DFT results

| Compound | Space group | Theory | Result |
|---|---|---|---|
| S3 Te1 Ti2 | P3m1 | DFT-LDA | theoretical bandgap 0.0 eV |
| Al2 C1 N1 Sc4 | P-3m1 | DFT (PBEsol) | N(E) within ~0.2 eV of EF 0.611 states/eV per atom; Hill shear modulus 67.15 GPa; isotropic Young's modulus in the Voigt–Reuss–Hill (VRH) scheme 165.0 GPa; single-crystal elastic constant C11 196.8 GPa; single-crystal elastic constant C12 65.44 GPa; single-crystal elastic constant C13 44.65 GPa |